Simulation summary

According to HSE06 on r2SCAN geometries, an In atom (with a share of the trapped electrons; neighbours O at 2.12, 2.17 and 2.63 Å; nearest metal Zn at 2.73 Å; 2.98 Å from the defect) at interstitial H (charge -1; as a hydroxyl; nearest metals In at 2.5 Å, Zn at 2.5 Å, In at 2.8 Å, Ga at 2.9 Å and In at 3.0 Å) in underdense amorphous InGaZnO₄ of density 4.75 g/cm³ (remark: such values missed their lab check, which had only other elements; a learned potential made the glass; metals trap two of the electrons, and in HSE06 such forms are almost never as stable as charge +1) has a C_Q (e²qQ/h) of ¹¹⁵In of 444 MHz and a quadrupole asymmetry parameter η of 0.80.
At the HSE06 on r2SCAN geometries level, an In atom (bonded to 5 O; to 6 O without the defect; 2.31 Å from the defect) at an O vacancy holding one H (charge +1; as H on metal; the missing O was bonded to 3 In and 1 Ga; nearest metals In at 2.0 Å, In at 2.2 Å, In at 2.3 Å, Ga at 2.8 Å and Zn at 3.2 Å) in amorphous In-Ga-Zn-O (In:Ga:Zn = 3:1:2) (remark: such values missed their lab check, which had only other elements; a learned potential made the glass) shows a C_Q (e²qQ/h) of ¹¹⁵In of -164 MHz.
According to DFT-r2SCAN, an In atom (neighbours O at 2.04, 2.18, 2.24 and 2.30 Å; H at 1.81 Å; nearest metal In at 3.31 Å; 1.81 Å from the defect) at an O vacancy holding one H (charge +1; as H on metal; the missing O was bonded to 3 In; nearest metals In at 1.8 Å, In at 2.1 Å, In at 3.5 Å, In at 3.6 Å and In at 3.6 Å) in amorphous InZnO_x (In/Zn = 2/1) (remark: such values missed their lab check, which had only other elements; a learned potential made the glass; includes a lasting rearrangement of the glass) has a C_Q (e²qQ/h) of ¹¹⁵In of -290 MHz and a quadrupole asymmetry parameter η of 0.21.
According to LAK on r2SCAN geometries, an In atom (bonded to 6 O; 2.71 Å from the defect) at interstitial H (charge +1; as a hydroxyl; nearest metals Zn at 2.4 Å, Zn at 2.5 Å, Ga at 2.6 Å, In at 2.7 Å and In at 2.8 Å) in amorphous In-Ga-Zn oxide (In:Ga:Zn = 4:2:3) (remark: such values missed their lab check, which had only other elements; a learned potential made the glass) has a C_Q (e²qQ/h) of ¹¹⁵In of 238 MHz.